Q: What does PBE+D3(BJ) give for GaAlIn4As4Sb2 (C2) (remark: doubtful: it includes the strain energy of another functional's geometry)?
A: The In2AlAs2Sb–In2GaAs2Sb mixing energy (Imm2 endmembers as reference) is 0.715 meV per atom.